Computed values

When LiMgOF in P4/mmm, No. 123 is calculated with HSEsol, the calculated energy band gap is 7.36 eV.
When W2AlSi3 in P4mm is calculated with DFT (r2SCAN), the mean atomic volume is 13.8 A^3/atom.
We ran DFT (r2SCAN) on Zn4Ti3Ge3O16 in R32, No. 155 and found that its enthalpy of formation is -2.29 eV/atom.
When the (01-18) facet of SrZr3C2N2 in R-3m, No. 166 is calculated with DFT (r2SCAN), the non-dissociative NH3 adsorption energy with the r2SCAN functional is -0.72 eV.
When beta-copper iodide in P-3m1, No. 164 is calculated with r2SCAN+D4, the theoretical density is 5.96 g/cm³ and the energy relative to the most stable decomposition products is 18 meV per atom. Measurements on CuI (F-43m) find a density of 5.7 g/cm³.
We ran hybrid DFT (HSE06) on RbInO2 in R-3m, No. 166 and found that its calculated energy band gap is 3.62 eV.
When germanium in P-4m2, No. 115 is calculated with r2SCAN+rVV10, the enthalpy of formation is 0.15 eV/atom.
When the (301) surface of CuSbTe in Pnma is calculated with DFT (r2SCAN), the surface energy is 0.34 J/m².